Computed values

Within r2SCAN+rVV10, the band of the O-H stretch of weakly hydrogen-bonded OH bonded to Si (one mode per cell) at the reacting site after the step Zn-O-H* + Hf(NMe2)4 → Zn-O-Hf(NMe2)3* + HNMe2 (earlier: ZnMe2 binds at O-H and loses Me as CH4, then H2O replaces the grafted group's Me with OH, releasing CH4) on hydroxylated (101) face of α-cristobalite SiO2 with 4.9 OH nm⁻² present as single silanols (1.6 nm² cell) (remark: the product may have lower forms) is found to have an average length of the stretching bonds of 0.972 Å, a Cartesian spring constant between the bonded atoms along the internuclear axis of 45.5 eV/Å² and a H···O hydrogen bond distance of 2.21 Å. Within rev-vdW-DF2, cyclo[CH(SiH3)CHCHCHCH] ring on Si-terminated ZrSi2(021) with lattice constants c < a < b is found to have a smallest bond length between C of the adsorbate and Si of the surface of 1.99 Å, a Si–H bond length in the adsorbate of 1.49 Å, a Si–C bond length in the adsorbate of 1.90 Å and a maximum C-C bond length within the adsorbate of 1.56 Å. A molybdenum-on-titanium substitution in rutile TiO2 (net spin 0 μB at charge +2 and 1 μB at charge +1) was studied in HISS (remark: depends on the cell's size; this method missed its lab check), where its trap level Et − Ev (2+/+) equals 2.42 eV and its trap depth Ec − Et (2+/+) equals 1.73 eV. A strontium-on-lanthanum substitution in rhombohedral perovskite LaAlO3 (net spin 1 μB at charge 0 and 0 μB at charge -1) was studied in DD-r2SCAN, where its offset ΔQ of the potential energy curve minima for charge states 0 and -1 equals 2.61 amu^½ Å and its maximum atomic displacement between charge states 0 and -1 equals 0.12 Å. the hydrogen interstitial (H_i) in the vicinity of the bixbyite In2O3(001)–amorphous Al2O3 interface (2.6 Å into the bixbyite In2O3 from interface 2, bonded to 1 O at charge +1, bonded to 1 In at charge -1) was studied in HSE06 (remark: one site in one model; shallow levels aren't counted), where its energetically favored defect charge across the full bandgap of bixbyite In2O3 equals 1 e. monoclinic (P21/c) Hf0.75Zr0.25O2 with Sr on 6.25% of the cation sites and compensating vacancies on 3.12% of the O sites (stress-free, one quasi-random Hf23Zr7Sr2O62 cell) was studied in r2SCAN+rVV10, where its mean Bader charge on Hf atoms equals 2.71 e. An arsenic-on-aluminum substitution in AlN (charge -1, 1 unpaired electron, no free-carrier scattering, 1e20 defects/cm³, averaged over directions) was studied in r2SCAN + T-matrix and Boltzmann transport (remark: this method missed its lab check on dopants that give free carriers; the defect's scattering is probably a little low; leaves out scattering by the defect's spin or reorientation), where its 200 K lattice thermal conductivity equals 145 W/m·K, its 400 K lattice thermal conductivity equals 85.9 W/m·K and its 600 K lattice thermal conductivity equals 64.5 W/m·K. gaseous GeCl3(OAc) (name: (acetato)trichlorogermane) was studied in G0W0@ωB97X-D3(BJ)//ωB97X-D3(BJ), where its ionisation energy of occupied level 7, counted from the highest, degenerate levels grouped equals 13.9 eV, its ionisation energy of occupied level 8, counted from the highest, degenerate levels grouped equals 14.2 eV, its ionisation energy of occupied level 9, counted from the highest, degenerate levels grouped equals 14.5 eV, its ionisation energy of occupied level 10, counted from the highest, degenerate levels grouped equals 15.0 eV, its ionisation energy of occupied level 11, counted from the highest, degenerate levels grouped equals 15.1 eV and its ionisation energy of occupied level 12, counted from the highest, degenerate levels grouped equals 16.6 eV.